Simulation summary

monoclinic As2Se3 (space group P21/c, No. 14), Ni substituting for As, on the 4e site with 3 Se neighbours at a mean 2.42 Å / r²SCAN+rVV10 / r_min(Ni–Se), charge state q = 0 2.34 Å / magnitude of the Ni displacement from its lattice site for defect charge 0 0.33 Å / r_min(Ni–Se), charge state q = -1 2.37 Å / magnitude of the Ni displacement from its lattice site for defect charge -1 0.35 Å / r_min(Ni–Se), charge state q = -3 2.30 Å / magnitude of the Ni displacement from its lattice site for defect charge -3 1.24 Å